Calculated properties

Compound; Symmetry; Case; Method; Remark; Result
first intermediate in the aqueous cleavage of the Si-O bond of Si(OSiH3)2(OH)-OSiH3 (a cluster model of SiO2) by water; -; "3 further explicit waters, in pure water, associative path; at this point: adduct"; ωB97M-V/SMD//B3LYP-D4; -; "Wiberg bond index of the Si–O bond to the leaving group 0.68; intrinsic atomic orbital (IAO) charge on the Si center 1.87 e; IAO partial charge of the leaving oxygen atom -1.02 e"
gaseous CoMe; -; name: methylcobalt; ωB97M-V//ωB97X-D3(BJ); -; ΔE_relax (cation, neutral geometry → cation geometry) -0.01 eV
reaction TiI* → Ti* + I* on Si-terminated TiSi(210) (axes b < c < a); -; -; harmonic transition-state theory on optB88-vdW//rev-vdW-DF2; the same calculation in rev-vdW-DF2 missed its lab check on barriers; "decadic logarithm of the forward rate coefficient in s⁻¹ at 200 °C 2.0; decadic logarithm of the forward rate coefficient in s⁻¹ at 300 °C 3.8; decadic logarithm of the forward rate coefficient in s⁻¹ at 400 °C 5.1; log10 of the reverse rate constant in s⁻¹ at 300 °C, per site at unit coverages 12.9"
γ-MoC; P-6m2; r2SCAN structure; r2SCAN + Boltzmann transport with a constant relaxation time; this method missed its lab check on Hall coefficients for a constant mean free path; "ordinary Hall coefficient R0 at 295 K in a weak field parallel to a (negative for electron-like carriers) 5.74 ×10⁻¹⁰ m³/C; ordinary part of the weak-field Hall coefficient at 295 K for H//c (RH < 0 if electron-like) 8.10 ×10⁻¹⁰ m³/C; directionally averaged low-field Hall coefficient R0 at T = 295 K 6.52 ×10⁻¹⁰ m³/C"
orthorhombic Pca2_1 Hf₀.₅Zr₀.₅O₂ doped with Sn on 6.25% of the cation sites, with uncompensated vacancies on 3.12% of the O sites; -; fully relaxed Hf₁₅Zr₁₅Sn₂O₆₂ supercell, one special quasi-random structure; DFT (LDA); not checked against measurements; "a 5.217 Å; cell length b 4.981 Å; unit-cell dimension along the c axis 5.033 Å"
the gas-phase ion-pair formation e⁻ + SiH → Si⁺ + H⁻ + e⁻; -; -; r2SCAN-D4//ωB97X-D3(BJ); not checked against measurements; thermodynamic energy threshold E_thr at 0 K 10.62 eV
gas-phase dissociative ionization e⁻ + Ge(NMe2)3 → Ge(NMe2)2⁺ + NMe2 + 2 e⁻; -; -; r2SCAN-D4//ωB97X-D3(BJ); not checked against measurements; thermodynamic energy threshold E_thr at 0 K 8.15 eV
O interstitial in amorphous Ga-Zn-O (Ga:Zn = 2:1); -; where at net charge 0 the defect is a peroxide dumbbell, its two O ends bound to Ga at 2.06/2.22 Å and 1.95/2.08 Å respectively; DD-PBE0; "a learned potential made the glass; not checked against measurements, and a related check on crystals missed; a single hole may be bound too weakly; one site in one model"; "(0/-) defect level below the bottom of the conduction band 1.81 eV; (-/2-) defect level below the bottom of the conduction band 2.17 eV; (0/-) defect level above the top of the valence band 2.43 eV; (-/2-) defect level above the top of the valence band 2.06 eV"
α-quartz SiO₂(0001) with 9.7 geminal silanols per nm², after replacing 3.5 OH per nm² by Cl; -; reaction OH(surface) + HCl(g) → Cl(surface) + H2O(g), periodic surface cell, 1.44 nm² in area; HSE06//r2SCAN+rVV10; not checked against measurements; "mean energy of reaction for building up this coverage from zero 0.48 eV; average ΔE of reaction over the coverage range from 0.7 per nm² to the present coverage 0.48 eV"
pristine Ru(0001) surface; -; "reaction WCl4* → WCl3* + Cl* (further dissociation; following WCl5 → WCl4* + Cl*; the grafted W is bonded to four Ru of the surface), slab model with a 1.01 nm² lateral cell"; rev-vdW-DF2//r2SCAN+rVV10; "not checked against measurements; its electronic state is in doubt"; "reaction energy ΔE -0.18 eV; ΔEr (product at best site found) -0.52 eV"
zinc-blende InP; F-43m, cubic; O dopant on a P site (O_P), charge 0, spin 1/2, about Td symmetry, nucleus: In with 1 O at 2.31 Å and 3 P at 2.58 to 2.59 Å, 2.31 Å from the atom with the most spin, mean of 4 alike; DD-PBE0 on HSE06 geometries; -; site spin magnetisation (Voronoi-cell integration) 0.083 electrons
cubic Ag; Fm-3m, cubic; freestanding 3.08-nm-thick (100)-oriented thin film, thickness of 15 atomic planes; PBEsol on rescaled r2SCAN geometries; -; N(EF) 0.265 states/(eV atom)